Computed values

compound	case	functional	remark	result
gaseous ZnEt2(NHMe2)⁺	doublet, cation of: (dimethylamine)diethylzinc	ωB97X-D3(BJ)	-	Zn Hirshfeld charge 0.53 e; least positive Hirshfeld charge on one ethyl ligand -0.09 e; most positive Hirshfeld charge on one ethyl ligand 0.17 e; Hirshfeld charge on the dimethylamine ligand 0.39 e; unpaired spin population on zinc from Hirshfeld analysis 0.12; lowest Hirshfeld spin population on one ethyl ligand 0.14
P(SH)2⁺ + SH dissociation channel of isolated P(SH)3⁺	-	ωB97M-V//ωB97X-D3(BJ)	not checked against measurements	fragmentation energy at 0 K 1.46 eV